DFT results

We ran DD-r2SCAN on Sr(Hf) in m-hafnia (net spin 0 μB at charge 0 and 1 μB at charge -1, in a metastable form at charge -1) (remark: one charge is never the lowest (negative U); from an extrapolated curve; such values missed their lab check) and found that its reorganization energy in charge state 0, from the optimized geometry of charge state -1 is 2.82 eV.